{"formula": "stannite CZGS", "case": "Ag-for-Ge substitution, substituted fraction x = 1/4", "xc": "DFT-PBEsol", "substitution energy E_sub [eV]": 1.9}